Simulation summary

With harmonic transition-state theory on r2SCAN+rVV10//rev-vdW-DF2, we obtain for the reaction SiCl(CH3)3* → SiCl(CH3)2* + CH3* on Ir(111) (remark: the same calculation in rev-vdW-DF2 missed its lab check on barriers; a lower path, on which other bonds change too, may exist) a log10(k_f/s⁻¹) at 200 °C of -3.5, a log10(k_f/s⁻¹) at 300 °C of -0.9, a log10(k_f/s⁻¹) at 400 °C of 1.0, a log₁₀(k_−1/s⁻¹), reverse step, per site with θ = 1 for each reacting adsorbate, T = 300 °C of -11.2 and a log10 of the reaction probability per incident gas molecule at 300 °C of -10.0.

Calculations on MoCl4* → MoCl3* + Cl* on Mo(110) precovered with 14.3 Zn/nm² (supercell area of 1.12 nm²) with harmonic transition-state theory on rev-vdW-DF2 (remark: this method missed its lab check on clean surfaces' barriers; may be too fast, as any rise to the separated fragments isn't counted) yield a log10(k_f/s⁻¹) at 200 °C of 7.0, a log10(k_f/s⁻¹) at 300 °C of 8.1, a log10(k_f/s⁻¹) at 400 °C of 8.8 and a log10 of the reaction probability per incident gas molecule at 300 °C of 0.0.

With harmonic transition-state theory on RPBE//rev-vdW-DF2, we obtain for the reaction Ru(tmm)(CO)* → Ru(CO)* + tmm* on Ru/Si-terminated CsCl-type RuSi(110) (tmm: trimethylenemethane) (remark: the barrier may be too low, as DFT didn't follow the whole path; DFT didn't follow the whole path) a log10(k_f/s⁻¹) at 200 °C of -7.4, a log10(k_f/s⁻¹) at 300 °C of -3.8, a log10(k_f/s⁻¹) at 400 °C of -1.3 and a log₁₀(k_−1/s⁻¹), reverse step, per site with θ = 1 for each reacting adsorbate, T = 300 °C of 2.7.

With harmonic transition-state theory on optB88-vdW//rev-vdW-DF2, we obtain for CH2N* → CH2* + N* on Ru(0001) (remark: the same calculation in rev-vdW-DF2 missed its lab check on barriers) a log10(k_f/s⁻¹) at 200 °C of -1.1, a log10(k_f/s⁻¹) at 300 °C of 1.5, a log10(k_f/s⁻¹) at 400 °C of 3.3 and a log₁₀(k_−1/s⁻¹), reverse step, per site with θ = 1 for each reacting adsorbate, T = 300 °C of -2.4.

With harmonic transition-state theory on rev-vdW-DF2, we obtain for the dissociation of SiH2I2* into SiHI2* and H* on the Si-terminated TiSi(210) surface (lattice parameters b < c < a) (remark: this method missed its lab check on barriers; it probably has a faster way to split) a log10(k_f/s⁻¹) at 200 °C of 10.7, a log10(k_f/s⁻¹) at 300 °C of 11.1, a log10(k_f/s⁻¹) at 400 °C of 11.4 and a log10 of the reaction probability per incident gas molecule at 300 °C of 0.0.

With harmonic transition-state theory on optB88-vdW//rev-vdW-DF2, we obtain for *SiBr2 → *SiBr + *Br on t-WSi2(112) (tetragonal phase, Si-terminated) (remark: the same calculation in rev-vdW-DF2 missed its lab check on barriers) a log10(k_f/s⁻¹) at 200 °C of 10.4, a log10(k_f/s⁻¹) at 300 °C of 10.7, a log10(k_f/s⁻¹) at 400 °C of 11.0, a log₁₀(k_−1/s⁻¹), reverse step, per site with θ = 1 for each reacting adsorbate, T = 300 °C of 8.1 and a log10 of the reaction probability per incident gas molecule at 300 °C of 0.0.

Calculations on the reaction CCCHCO* → CHCC* + CO* on Si-terminated CoSi2(111) with harmonic transition-state theory on optB88-vdW//rev-vdW-DF2 (remark: the same calculation in rev-vdW-DF2 missed its lab check on barriers) yield a log10(k_f/s⁻¹) at 200 °C of 3.1, a log10(k_f/s⁻¹) at 300 °C of 5.0, a log10(k_f/s⁻¹) at 400 °C of 6.3 and a log₁₀(k_−1/s⁻¹), reverse step, per site with θ = 1 for each reacting adsorbate, T = 300 °C of 3.3.

With harmonic transition-state theory on optB88-vdW//rev-vdW-DF2, we obtain for the reaction C2H5* → CH3* + CH2* on Si-terminated tetragonal MoSi2(112) (remark: the same calculation in rev-vdW-DF2 missed its lab check on barriers) a log10(k_f/s⁻¹) at 200 °C of -13.8, a log10(k_f/s⁻¹) at 300 °C of -9.1, a log10(k_f/s⁻¹) at 400 °C of -5.9 and a log₁₀(k_−1/s⁻¹), reverse step, per site with θ = 1 for each reacting adsorbate, T = 300 °C of -9.6.

Calculations on the reaction AlH(CH3)2F* + RhF5* → Al(CH3)2F* + RhHF5* on Al/Rh-terminated RhAl(110) with harmonic transition-state theory on optB88-vdW//rev-vdW-DF2 (remark: the same calculation in rev-vdW-DF2 missed its lab check on barriers; a pose with a barely broken bond is lower; only an estimate, as no saddle converged; further bonds break past the saddle) yield a log₁₀(k_1/s⁻¹), forward step, per site with θ = 1 for each adsorbed reactant, T = 200 °C of -5.6, a log₁₀(k_1/s⁻¹), forward step, per site with θ = 1 for each adsorbed reactant, T = 300 °C of -2.8 and a log₁₀(k_1/s⁻¹), forward step, per site with θ = 1 for each adsorbed reactant, T = 400 °C of -0.8.

Calculations on the reaction C2H5* → CH3CH* + H* on Si-terminated NbSi2(10-12) with harmonic transition-state theory on rev-vdW-DF2 (remark: this method missed its lab check on barriers) yield a log10(k_f/s⁻¹) at 200 °C of 5.4, a log10(k_f/s⁻¹) at 300 °C of 6.7, a log10(k_f/s⁻¹) at 400 °C of 7.6 and a log₁₀(k_−1/s⁻¹), reverse step, per site with θ = 1 for each reacting adsorbate, T = 300 °C of 7.1.

With harmonic transition-state theory on RPBE//rev-vdW-DF2, we obtain for the reaction Mo((CH3)3CN)N* → Mo((CH3)3CN)* + N* on Mo/N-terminated β-Mo2N(001) (remark: the program warned about an electronic state) a log10(k_f/s⁻¹) at 200 °C of 0.8, a log10(k_f/s⁻¹) at 300 °C of 3.0, a log10(k_f/s⁻¹) at 400 °C of 4.5 and a log₁₀(k_−1/s⁻¹), reverse step, per site with θ = 1 for each reacting adsorbate, T = 300 °C of 6.7.

With harmonic transition-state theory on optB88-vdW//rev-vdW-DF2, we obtain for Rh(211): cyclo[CH2CH2CH2CH2CH2CH2CH2CH2]* → cyclo[CH2CH2CH2CH2CH2CH2CH2CH]* + H* (remark: the same calculation in rev-vdW-DF2 missed its lab check on barriers) a log10(k_f/s⁻¹) at 200 °C of 8.2, a log10(k_f/s⁻¹) at 300 °C of 9.1, a log10(k_f/s⁻¹) at 400 °C of 9.7, a log₁₀(k_−1/s⁻¹), reverse step, per site with θ = 1 for each reacting adsorbate, T = 300 °C of 7.1 and a log10 of the reaction probability per incident gas molecule at 300 °C of 0.0.

With harmonic transition-state theory on optB88-vdW//rev-vdW-DF2, we obtain for the reaction Mo(C6H6)2* → Mo(C6H6)* + C6H6* on Si-terminated Mo3Si(110) (remark: the same calculation in rev-vdW-DF2 missed its lab check on barriers; the path may rise further; only an estimate, as no saddle converged) a log10(k_f/s⁻¹) at 200 °C of -9.4, a log10(k_f/s⁻¹) at 300 °C of -5.3, a log10(k_f/s⁻¹) at 400 °C of -2.5, a log₁₀(k_−1/s⁻¹), reverse step, per site with θ = 1 for each reacting adsorbate, T = 300 °C of -25.6 and a log10 of the reaction probability per incident gas molecule at 300 °C of -12.6.

Calculations on the elementary step *Si2H6 → *SiH3SiH2 + *H on Si-terminated C54-TiSi2(111) in the presence of 3.7 preadsorbed N(CH3)2 per nm² (supercell area of 1.36 nm²) with harmonic transition-state theory on rev-vdW-DF2 (remark: this method missed its lab check on clean surfaces' barriers; an adsorbed state may be short-lived; it may split as it lands; the layer rearranges into a higher form than its reference, and a lower one may exist; the barrier may be far too high, as the top wasn't joined to the reactant; no saddle, as the path falls straight to the products) yield a log10(k_f/s⁻¹) at 200 °C of 3.1, a log10(k_f/s⁻¹) at 300 °C of 4.3 and a log10(k_f/s⁻¹) at 400 °C of 5.1.

Calculations on AlHI2* dissociation to AlI2* + H* on the CoAl(110) surface exposing both Al and Co with harmonic transition-state theory on rev-vdW-DF2 (remark: this method missed its lab check on barriers; an adsorbate has partly split; only an estimate, as no saddle converged) yield a log10(k_f/s⁻¹) at 200 °C of 8.2, a log10(k_f/s⁻¹) at 300 °C of 8.9 and a log10(k_f/s⁻¹) at 400 °C of 9.4.

Calculations on the reaction SiH(CH3)3* → SiH(CH3)2* + CH3* on Ni(111) with harmonic transition-state theory on rev-vdW-DF2 (remark: this method missed its lab check on barriers; it probably has a faster way to split) yield a log10(k_f/s⁻¹) at 200 °C of -0.8, a log10(k_f/s⁻¹) at 300 °C of 1.3, a log10(k_f/s⁻¹) at 400 °C of 2.8, a log₁₀(k_−1/s⁻¹), reverse step, per site with θ = 1 for each reacting adsorbate, T = 300 °C of -7.3 and a log10 of the reaction probability per incident gas molecule at 300 °C of -10.4.